diamond cubic Si in Fd-3m, Ge on Si's site next to N on Si's site, charge 0, spin 1/2, about C3v symmetry, nucleus: Si with 4 Si at 2.35 Å, 3.77 Å from the atom with the most spin, mean of 3 alike | DFT-HSE06 (remark: sensitive to the k-mesh) | net spin on the atom (in its Voronoi cell): 0.035 electrons | net s spin on the atom (in its PAW sphere): 0.003 electrons | net p spin on the atom (in its PAW sphere): 0.010 electrons | net d spin on the atom (in its PAW sphere): 0.002 electrons
4H-silicon carbide, (P_Si–F_C) defect complex, 4H polytype, charge +1, spin 1/2, on the hexagonal site of Si and the quasi-cubic site of C, about C1 symmetry, nucleus: Si with 4 C at 1.88 to 1.89 Å, 2.94 Å from the atom with the most spin | DFT-HSE06 | net spin on the atom (in its Voronoi cell): 0.028 electrons | net s spin on the atom (in its PAW sphere): 0.004 electrons | net p spin on the atom (in its PAW sphere): 0.006 electrons | net d spin on the atom (in its PAW sphere): 0.005 electrons
monoclinic HfO2 in P21/c, In on Hf's site next to a vacancy of O, charge +2, spin 1/2, on the O site with 3 Hf at a mean 2.08 Å, about C1 symmetry, nucleus: Hf with 7 O at 2.04 to 2.27 Å, 2.27 Å from the atom with the most spin | PBEsol on HSE06 geometries | net spin on the atom (in its Voronoi cell): -0.009 electrons